[r²SCAN] La2MgIn2 (P4/mbm): C11 = 70.7 GPa, C12 = 26.2 GPa, C13 = 38.0 GPa, C33 = 86.3 GPa, C44 = 40.4 GPa, C66 = 19.1 GPa